DFT results

* barium calcium tungstate (Ba2CaWO6) (space group I4/m), neutral lithium interstitial (Li_i), 30-atom supercell, referenced to the pure elements: r²SCAN (remark: doubtful: it includes the strain energy of another functional's geometry) E_f 1.39 eV